Computed values

Within DD-PBE0, an O vacancy holding one H in amorphous In-Ga-Zn oxide (In:Ga:Zn = 3:1:1) (mean over sites) (remark: a learned potential made the glass; not checked against measurements; leaves out sites that trap nothing, so probably too deep for the whole film; some of its traps are shallow in r2SCAN, and may ionise in a larger cell) is found to have a transition level below conduction band (+1/-1) of -0.70 eV and a transition level below conduction band (+1/-1, after any downhill hop at each charge) of -0.82 eV. Within HISS, nitrogen substituting for oxygen in amorphous indium gallium zinc oxide (In:Ga:Zn = 2:1:1) (at an O site originally bonded to Ga at 1.83 Å, Ga at 1.88 Å, In at 2.12 Å) (remark: a learned potential made the glass; not checked against measurements, and a related check on crystals missed; a single hole may be bound too weakly; one site in one model) is found to have a transition level below conduction band (+1/0) of 1.16 eV, a transition level below conduction band (0/-1) of 0.98 eV, a transition level above valence band (+1/0) of 2.07 eV and a transition level above valence band (0/-1) of 2.25 eV.